Computed values

## OsGe2 (osmium digermanide) in C2/m, No. 12
LDA results
a-axis lattice constant: 8.933 Å
length of lattice vector b: 3.073 Å
c-axis lattice parameter: 7.618 Å
unit cell parameter beta: 119.15 deg

## ZnCr2O4 in Fd-3m
r2SCAN+U results
isotropic shear modulus: 78.7 GPa
E_iso: 209 GPa
effective isotropic Poisson ratio: 0.325
C11: 280 GPa
C12: 158 GPa
C13: 158 GPa